{"formula": "amorphous In-Ga-Zn-O (In:Ga:Zn = 1:3:2)", "case": "O atom (bonded to 2 Ga and 1 Zn at 1.84 to 1.90 Å), non-defective cell, melt-quench realization 1", "xc": "r2SCAN with semicore states", "remark": "such values missed their lab check; a learned potential made the glass", "C_Q(¹⁷O) [MHz]": 5.26}
{"formula": "cubic AlRu", "sg": "#221", "case": "freestanding 0.63-nm-thick (110)-oriented thin film, 3 atomic layers thick, top surface covered by an ordered hydrogen overlayer at 7.9 atoms nm⁻²", "xc": "RPBE on rescaled r2SCAN geometries", "remark": "functionals differ widely on its moments", "Fermi-level DOS normalized per conductor atom [states/(eV atom)]": 1.01}
{"formula": "MgF2(110)", "case": "reaction Mg(TMEDA)* + 2 F* → Mg vacancy + MgF2(TMEDA)(g) (TMEDA = tetramethylethylenediamine) at a top Mg atom (originally bonded to 5 F), 1.58 nm² cell", "xc": "rev-vdW-DF2//r2SCAN+rVV10", "remark": "not checked against measurements", "desorption energy of the volatile etch product [eV]": 5.24}
{"formula": "GaCl3 on an a-InGaZnO4 surface with an OH density of 6.9 nm⁻²", "case": "associative (non-dissociative) adsorption at 0.86 nm⁻²", "xc": "r2SCAN+rVV10", "remark": "one small patch, and a learned potential made the glass; the surface is metastable, as it has a lower form; at best metastable, as a reacted form is lower in r2SCAN+rVV10", "length of the shortest adsorbate-to-surface Ga-O bond [angstrom]": 1.89, "shortest H-bond distance r(H···Cl), surface O-H donor [angstrom]": 2.20, "largest change in gallium-chlorine bond length on adsorption [angstrom]": 0.093}
{"formula": "Si:Hf0.5Zr0.5O2, monoclinic P21/c, with Si on 6.25% of cation sites and uncompensated V_O on 1.56% of O sites", "case": "fully relaxed, single Hf15Zr15Si2O63 SQS", "xc": "LDA", "remark": "not checked against measurements", "theoretical band gap Eg (counting any defect levels) [eV]": 2.4}
{"formula": "substrate-free Hf0.5Zr0.5O2 film 12 cation layers thick, cut parallel to the (001) plane of the monoclinic P21/c crystal", "case": "Hf/Zr/Hf/Zr plane sequence, bare faces", "xc": "r2SCAN+rVV10", "remark": "not checked against measurements", "diagonal component of the surface stress tensor along the 5.11 Å cell edge (tension positive) [N/m]": 3.07, "surface stress in the in-plane direction orthogonal to the 5.11 Å edge of the surface cell (positive values tensile) [N/m]": 4.48, "absolute value of the shear surface stress τxy with x parallel to the 5.11 Å lattice vector [N/m]": 5.47}
{"formula": "rhombohedral YOF", "sg": "R-3m", "case": "W on Y's site, in the growth that favours it most, with chemical potentials relative to the elements of 0 eV for W and -4.87 eV for Y", "xc": "r2SCAN with HSE06 band edges", "remark": "not checked against measurements", "formation energy E_f of the defect with charge -3 for a Fermi level at the top of the valence band [eV]": 20.78, "E_form (EF at midgap) [eV]": 2.10}
{"formula": "bare (111)-oriented Cu2O surface", "case": "ordered monolayer of the phosphonic acid C6H7O3P (R-PO(OH)2 → RPO3H* + H*, R = phenyl, H* on a surface anion)", "xc": "optB88-vdW on rev-vdW-DF2 geometries", "remark": "not checked against measurements; a non-stoichiometric surface may be more stable; a small difference, which magnifies errors; at one density or more, not every molecule is bonded to the surface; at one density or more, protons moved, so the layer isn't quite the equation's product; at one density or more, includes a rearrangement of the surface", "incremental reaction energy per added molecule (3.23 → 4.84 nm⁻², negative if exothermic) [eV]": -2.0}
{"formula": "S substituting for Ni at the (111) twin boundary in MnP-type NiSi", "case": "one solute atom per 1.14 nm²", "xc": "r²SCAN", "remark": "not checked against measurements", "E_seg at the most stable segregation site, relative to a substitutional site in bulk NiSi (negative if bound) [eV]": -1.69}
{"formula": "B19 RhMo", "sg": "#51", "xc": "RPBE + Boltzmann transport", "remark": "the same calculation in r2SCAN missed its lab check; the phonons aren't converged; the lattice has imaginary phonons at 295 K in one or more functionals", "phonon-limited electrical resistivity along a at 295 K [μΩ cm]": 14.5, "b-axis phonon-limited resistivity at 295 K [μΩ cm]": 11.9, "ρc(295 K), phonon-limited [μΩ cm]": 13.6, "average electrical resistivity over crystal directions at 295 K, phonon scattering only [μΩ cm]": 13.2}
{"formula": "hcp Ru(10-11) with a flat, clean surface", "case": "cut with its top layer 0.34 Å above the next, primitive surface cell", "xc": "PBEsol + Boltzmann transport", "remark": "the same calculation in r2SCAN missed its lab check", "1 − p, with p the Fuchs specularity parameter (0 for specular reflection)": 0.517, "resistivity increase due to surface scattering times film thickness, per surface, for thick films, averaged over the direction of current flow [μΩ cm nm]": 4.68, "thickness-normalised excess resistivity Δρ·d for one surface of a thick film, current in the [1-210] direction [μΩ cm nm]": 4.02, "thickness-normalised excess resistivity Δρ·d for one surface of a thick film, current in the [10-1-2] direction [μΩ cm nm]": 5.34, "unrelaxed 1 − p, with p the Fuchs specularity parameter (0 for specular reflection)": 0.519, "(ρ − ρ_bulk)·d per surface of a thick film in the fully diffuse limit [μΩ cm nm]": 9.05}
{"formula": "isolated system of one neutral scandium atom and one neutral yttrium atom", "case": "lowest-energy state found, with respect to the isolated atoms", "xc": "scalar-relativistic r2SCAN", "remark": "not checked against measurements", "interaction potential at an internuclear distance of 2 Å [eV]": 0.550, "interaction potential at an internuclear distance of 2.2 Å [eV]": -0.516, "interaction potential at an internuclear distance of 2.4 Å [eV]": -0.959}